Q: What does RPBE//rev-vdW-DF2 give for the elementary step Si3H8* + Br* → SiH3SiH2SiH2* + HBr* on C49-phase TiSi2(021) with Si termination (axis order a < c < b) (remark: an adsorbate has partly split)?
A: The activation barrier from the separately adsorbed reactants is 0.97 eV.

Task: estimate the r2SCAN+rVV10//rev-vdW-DF2 result for the reaction Mo(EtCp)2* + O* → Mo(cyclo[C(CH2CH2)CHCHCHCH])(EtCp)* + OH* on Mo(110) (remark: the same calculation in rev-vdW-DF2 missed its lab check).
Answer: activation barrier from the separately adsorbed reactants 1.53 eV

Task: estimate the optB88-vdW//rev-vdW-DF2 result for the conversion of adsorbed AlH(CH3)2 and adsorbed TiI4 into adsorbed AlH(CH3)2I and adsorbed TiI3 on Al-terminated Al3Ti(110) (remark: the same calculation in rev-vdW-DF2 missed its lab check).
Answer: activation barrier from the separately adsorbed reactants 0.08 eV

Task: estimate the r2SCAN+rVV10//rev-vdW-DF2 result for the reaction MoO2Cl2* + Si* → MoO2Cl* + SiCl* on Si-terminated tetragonal MoSi2(112) precovered with 16.9 Si per nm² (1.24 nm² cell) (remark: the same calculation in rev-vdW-DF2 missed its lab check on clean surfaces' barriers; the surface itself rearranges; the layer rearranges into a lower form than its reference; the layer has a lower arrangement that the search missed; the barrier may be too low, as DFT didn't follow the whole path; DFT didn't follow the whole path).
Answer: activation barrier from the separately adsorbed reactants 0.04 eV

Q: What does RPBE//rev-vdW-DF2 give for the reaction Al(N(CH3)2)3* + TiI4* → Al(N(CH3)2)3I* + TiI3* on Al-terminated γ-TiAl(110) (remark: may include the slab's own magnetism; an adsorbed state has a lower form, perhaps behind a barrier; the program warned about an electronic state; close to its periodic image, so may depend on the cell's size; a lower minimum lies just before the saddle)?
A: The activation barrier from the separately adsorbed reactants is 0.01 eV.

Task: estimate the rev-vdW-DF2 result for the CH3C + O → CH2C + OH reaction with all species adsorbed on W(110) (remark: this method missed its lab check).
Answer: activation barrier from the separately adsorbed reactants 1.70 eV

Q: What does r2SCAN+rVV10//rev-vdW-DF2 give for the *Al(N(CH3)2)3 + *IrCl(CO)3 → *Al(N(CH3)2)3Cl + *Ir(CO)3 step over the Al–Ir-terminated IrAl (110) facet (remark: the same calculation in rev-vdW-DF2 missed its lab check; a much lower path may exist)?
A: The activation barrier from the separately adsorbed reactants is 1.24 eV.

Task: estimate the r2SCAN+rVV10//rev-vdW-DF2 result for the reaction of adsorbed RuOF4 with adsorbed AlH3 to form adsorbed AlH3F and RuOF3 on Ru(0001) (remark: the same calculation in rev-vdW-DF2 missed its lab check).
Answer: activation barrier from the separately adsorbed reactants 0.13 eV

Q: What does RPBE//rev-vdW-DF2 give for the CH3CH(CH3)NC(CH3)NC(CH2)CH2 + O → CH3CH(CH2)NC(CH3)NC(CH2)CH2 + OH reaction with all species adsorbed on Cu(111)?
A: The activation barrier from the separately adsorbed reactants is 1.30 eV.

Task: estimate the r2SCAN+rVV10//rev-vdW-DF2 result for the reaction Ir(hfac)(CO)2* + H* → Ir(CO)2* + Hhfac* on Ir(111) (Hhfac: hexafluoroacetylacetone (enol), hfac: hexafluoroacetylacetonate) (remark: the same calculation in rev-vdW-DF2 missed its lab check; the saddle is only one stage's, and another may be higher; DFT didn't follow the whole path).
Answer: activation barrier from the separately adsorbed reactants 1.12 eV

Task: estimate the RPBE//rev-vdW-DF2 result for the TaCl2* + H* -> TaCl* + HCl* step on the Si-terminated TaSi2(10-12) slab.
Answer: activation barrier from the separately adsorbed reactants 1.34 eV

Task: estimate the r2SCAN+rVV10//rev-vdW-DF2 result for the reaction Ta(CH3)* + H* → Ta* + CH4* on N-terminated ε-TaN(10-11) (remark: the same calculation in rev-vdW-DF2 missed its lab check; the saddle is only one stage's, and another may be higher; DFT didn't follow the whole path).
Answer: activation barrier from the separately adsorbed reactants 1.79 eV

Q: What does RPBE//rev-vdW-DF2 give for the elementary step acac* + NH3* -> Hacac* + NH2* on the Rh(111) surface (Hacac: acetylacetone (enol), acac: acetylacetonate)?
A: The activation barrier from the separately adsorbed reactants is 0.97 eV.

Q: What does r2SCAN+rVV10//rev-vdW-DF2 give for the reaction MoCp2(NH)* + H* → MoCp(NH)* + CpH* on Mo/N-terminated β-Mo2N(001) (remark: the same calculation in rev-vdW-DF2 missed its lab check; the program warned about an electronic state; a lower path, on which other bonds change too, may exist)?
A: The activation barrier from the separately adsorbed reactants is 1.52 eV.

Q: What does RPBE//rev-vdW-DF2 give for the reaction Al(C2H5)3* + RhCl(CO)2* → Al(C2H5)3Cl* + Rh(CO)2* on Al/Rh-terminated RhAl(110) (remark: a lower path, on which other bonds change too, may exist)?
A: The activation barrier from the separately adsorbed reactants is 0.38 eV.

Q: What does optB88-vdW//rev-vdW-DF2 give for the reaction between adsorbed IrF and adsorbed H giving adsorbed Ir and adsorbed HF on Si-terminated IrSi(011) (indexed with b < a < c) (remark: the same calculation in rev-vdW-DF2 missed its lab check; the saddle is only one stage's, and another may be higher; DFT didn't follow the whole path)?
A: The activation barrier from the separately adsorbed reactants is 0.72 eV.

Q: What does optB88-vdW//rev-vdW-DF2 give for the reaction H2* + F* → HF* + H* on Ru/Si-terminated CsCl-type RuSi(110) (remark: the same calculation in rev-vdW-DF2 missed its lab check)?
A: The activation barrier from the separately adsorbed reactants is 1.06 eV.

Task: estimate the optB88-vdW//rev-vdW-DF2 result for the reaction SiF* + H* → HF* + Si* on Si-terminated MnP-type RhSi(011) (axes b < a < c) (remark: the same calculation in rev-vdW-DF2 missed its lab check).
Answer: activation barrier from the separately adsorbed reactants 1.92 eV

Task: estimate the RPBE//rev-vdW-DF2 result for the reaction CH3CH(CH3)NCHCHO* + O* → CH3CH(CH3)NCHCO* + OH* on Ni(111).
Answer: activation barrier from the separately adsorbed reactants 1.22 eV

Q: What does r2SCAN+rVV10//rev-vdW-DF2 give for the reaction H2* + Cl* → HCl* + H* on Al/Ni-terminated NiAl(110) precovered with 8.5 Cl per nm² (0.94 nm² cell) (remark: the same calculation in rev-vdW-DF2 missed its lab check on clean surfaces' barriers; the barrier may be too high, as the path starts above the reactants' lowest state; the layer rearranges into a higher form than its reference, and a lower one may exist)?
A: The activation barrier from the separately adsorbed reactants is 1.18 eV, the reverse activation barrier from the separately adsorbed products is 0.90 eV and the energy of the transition state less that on the clean surface, both relative to the gas is 1.31 eV.

Q: What does optB88-vdW//rev-vdW-DF2 give for the reaction Co(tmeda)Cl* + AlH(CH3)2Cl* → Co(tmeda)(CH3)Cl* + AlH(CH3)Cl* on Al/Co-terminated CoAl(110) (tmeda: tetramethylethylenediamine) (remark: the same calculation in rev-vdW-DF2 missed its lab check; only an estimate, as no saddle converged)?
A: The activation barrier from the separately adsorbed reactants is 1.35 eV.

Task: estimate the optB88-vdW//rev-vdW-DF2 result for the CH3 + O → CH2 + OH reaction with all species adsorbed on Pt(111) (remark: the same calculation in rev-vdW-DF2 missed its lab check).
Answer: activation barrier from the separately adsorbed reactants 1.54 eV

Task: estimate the RPBE//rev-vdW-DF2 result for the reaction SiCH3* + H* → CH4* + Si* on Ni-terminated δ-Ni2Si(100) (axes b < a < c).
Answer: activation barrier from the separately adsorbed reactants 2.03 eV

Task: estimate the r2SCAN+rVV10//rev-vdW-DF2 result for the conversion of adsorbed Al(C2H5)3Cl and adsorbed TaCl4 into adsorbed Al(C2H5)2Cl and adsorbed Ta(C2H5)Cl4 on Al-terminated Al3Ta(110) (remark: the same calculation in rev-vdW-DF2 missed its lab check; the program warned about an electronic state; the surface itself rearranges).
Answer: activation barrier from the separately adsorbed reactants 1.76 eV